Simulation summary

Formula	Symmetry	Method	Result
Co4SiP	P4/mmm, No. 123	r2SCAN	net magnetization 0.0 μ_B/atom
NaAgO	I4/mmm, No. 139	r2SCAN	computed band-gap energy 1.6 eV